Computed values

NaPdGaO4 (space group No. 74) was studied in r²SCAN, where its electron occupation of the 4d subshell per palladium atom equals 7.9, its barycentre of the filled part of the Pd 4d band referenced to the valence band edge Ev equals -3.61 eV, its electron occupation of the 4s subshell per gallium atom equals 0.5, its barycentre of the filled part of the Ga 4s band referenced to the valence band edge Ev equals -5.33 eV, its electron occupation of the 4p subshell per gallium atom equals 0.7 and its barycentre of the filled part of the Ga 4p band referenced to the valence band edge Ev equals -3.72 eV.

Au2SnTe3 (space group No. 12) was studied in r²SCAN+rVV10, where its NN Au–Sn separation equals 2.66 Å and its NN Au–Te separation equals 2.67 Å.

Within r²SCAN+rVV10 shifted to the HSE06 gap, Rb2Au2ZrSe4 (space group No. 21) is found to have a calculated absorption onset relative to the band gap of 0.24 eV, a photon energy at which the direct absorption coefficient reaches 10 μm⁻¹ of 2.91 eV, a direct contribution to the absorption coefficient at 589 nm of 1.4 per μm and an ideal solar cell efficiency for a 0.5 μm thick absorber with direct absorption only of 18.9 %.

Within r²SCAN shifted to the HSE06 gap, AgHg2PO4 (space group No. 55) is found to have a na(589 nm) of 2.24, a b-axis refractive index at 589 nm of 2.13 and a c-axis refractive index at 589 nm of 2.40.